Calculated properties

r²SCAN+rVV10 run on PdTa8Se (P4/nmm) finished: ΔH_f = -0.24 eV/atom
r2SCAN meta-GGA run on Ga6Ir7Y4 (Im-3m), NM calculation finished: ΔH_f = -0.84 eV/atom
r²SCAN+rVV10 run on PbLuO2F (Pnma) finished: ΔH_f = -2.91 eV/atom
r2SCAN meta-GGA run on MnCoSn4 (P4/nbm) finished: ΔH_f = 0.05 eV/atom
r2SCAN meta-GGA run on BiSrNa3O5 (P-1) finished: ΔH_f = -1.81 eV/atom
r²SCAN+D4 run on GeH2Br2 (P21) finished: ΔH_f = -0.33 eV/atom
rev-vdW-DF2 run on Ga2RuLi (Fm-3m) finished: ΔH_f = -0.31 eV/atom
r2SCAN meta-GGA run on Tl3Zr2C (P63/mmc) finished: ΔH_f = -0.39 eV/atom
DFT (PBE) run on Be2PtIr (Fm-3m) finished: ΔH_f = -0.70 eV/atom
r²SCAN+U run on V3Mn2O5 (Immm) finished: ΔH_f = -2.06 eV/atom
r2SCAN meta-GGA run on Tl3SeF (P21/m) finished: ΔH_f = -1.00 eV/atom
r2SCAN meta-GGA run on CoMnH3 (Pm-3m) finished: ΔH_f = -0.02 eV/atom
r²SCAN+U+rVV10 run on CsMnF4 (P4/mbm) finished: ΔH_f = -2.98 eV/atom
DFT (PBE) run on Cr4BiAgO14 (I4) finished: ΔH_f = -1.57 eV/atom
r2SCAN meta-GGA run on Rb2CdPdF6 (Fm-3m) finished: ΔH_f = -2.41 eV/atom
r2SCAN meta-GGA run on Ga2Co6Nb3Si (Immm) finished: ΔH_f = -0.38 eV/atom
r2SCAN meta-GGA run on BeCu2Sc (Fm-3m) finished: ΔH_f = -0.10 eV/atom
DFT (PBEsol) run on Rh2MoNa3As3 (P21/m) finished: ΔH_f = -0.43 eV/atom
DFT (PBE) run on Be2MnTc (P4/nmm) finished: ΔH_f = -0.04 eV/atom
r2SCAN meta-GGA run on Mg8RbSe8Br (Pmc21) finished: ΔH_f = -1.51 eV/atom
r²SCAN+U run on MnSrO2 (P21/m) finished: ΔH_f = -2.44 eV/atom
r2SCAN meta-GGA run on Be3H4F2 (C2) finished: ΔH_f = -1.19 eV/atom
DFT (PBE) run on ScFe2Ir5 (I4/mmm) finished: ΔH_f = -0.34 eV/atom
r2SCAN meta-GGA run on TlNaO2 (R-3m) finished: ΔH_f = -1.22 eV/atom
r²SCAN+U run on MnY2KO5 (Immm) finished: ΔH_f = -3.04 eV/atom
r2SCAN meta-GGA run on RuLa3 (Pnma) finished: ΔH_f = -0.25 eV/atom
r2SCAN meta-GGA run on Fe2La2S5 (Cmc21) finished: ΔH_f = -1.62 eV/atom
r2SCAN meta-GGA run on BiZr3 (Pm-3m) finished: ΔH_f = -0.24 eV/atom
r²SCAN+U run on UO2Cl2 (R-3) finished: ΔH_f = -2.49 eV/atom [experiment: UO2Cl2 (Pnma): formation enthalpy = -1243.9 kJ/mol, or -2.5784 eV/atom (298.15 K)]
DFT (PBE) run on MoZnCsF6 (Imma) finished: ΔH_f = -2.43 eV/atom
r2SCAN meta-GGA run on Na11Mn8As9O4 (P2) finished: ΔH_f = -0.94 eV/atom
HSE06 hybrid DFT run on SrCa(O2)2 (I41/a) finished: ΔH_f = -1.93 eV/atom